Simulation summary

At the r2SCAN+rVV10 level, Sr3SnI2 (C2/m) shows an energy above the convex hull of competing phases of 22 meV per atom.